Calculated properties

| Crystal | System | Theory | Remark | 10 eV total electron ionisation (EI) cross-section [Å²] | 12 eV total electron ionisation (EI) cross-section [Å²] | 15 eV total electron ionisation (EI) cross-section [Å²] | 20 eV total electron ionisation (EI) cross-section [Å²] | 30 eV total electron ionisation (EI) cross-section [Å²] | 50 eV total electron ionisation (EI) cross-section [Å²] |
|---|---|---|---|---|---|---|---|---|---|
| gaseous SiMe(NC4H8) | name: methyl(pyrrolidino)silicon | binary-encounter-Bethe (BEB) theory on G0W0 levels//ωB97X-D3(BJ) | not checked against measurements | 0.711 | 1.61 | 3.85 | 8.41 | 14.8 | 19.7 |
| gaseous IrOCl | name: chlorooxoiridium | binary-encounter-Bethe (BEB) theory on G0W0 levels//ωB97X-D3(BJ) | not checked against measurements | 0.0142 | 0.460 | 1.60 | 3.97 | 7.15 | 9.78 |